First-principles data

formula	symmetry	functional	remark	energy of mixing from InGaP2 and InGaSb2 in the Cm structure [meV/atom]
In3Ga3Sb2P4	Cm	optB88-vdW	doubtful: it includes the strain energy of another functional's geometry	43.24